magnesium manganese uranium oxide MgMnUO₆ (P4₂nm, No. 102) / r²SCAN+U / Mn local moment: 2.63 Bohr magnetons / U local moment: 0.05 Bohr magnetons
Zr2CuC (Cmcm) / r²SCAN / V/N: 15.6 Å3/atom
RbNiIO₆ (P312, No. 149) / r²SCAN / E_f: -0.86 eV atom⁻¹
C13H13CuN3O3 (P21) / r²SCAN+rVV10 / effective mass of electrons: 4.00 m₀